## Ba3Cd2Sb4 [C2/m]
r2SCAN+rVV10 results
plasmonic quality −ε1/ε2 at 532 nm: 0.00
reflectance at 532 nm: 44 %
transmittance of daylight through a film 10 nm thick: 29 %
contrast of the reflectance between polarisations at 532 nm: 3 points

## Y3GaC [Pm-3m]
r2SCAN meta-GGA results
plasmonic quality −ε1/ε2 at 532 nm: 0.00
reflectance at 532 nm: 45 %
transmittance of daylight through a film 10 nm thick: 27 %
contrast of the reflectance between polarisations at 532 nm: 0 points